DFT results

Task: estimate the PBEsol on rescaled r2SCAN geometries result for brittle cleavage along a (111) sheet of Ga solutes occupying Ir lattice sites in Ir (Fm3̄m) (3.91 Ga per nm² or 1 per 4 primitive cells of the plane, neutral cell, cut between atomic planes 2.22 Å apart) (remark: the same calculation in r2SCAN missed its lab check).
Answer: change in relaxed cleavage energy per gallium atom (energy of segregation from the crystal to the cleaved surface, negative means embrittlement) -0.62 eV and relative change in relaxed work of separation with respect to the pure crystal -7.4 %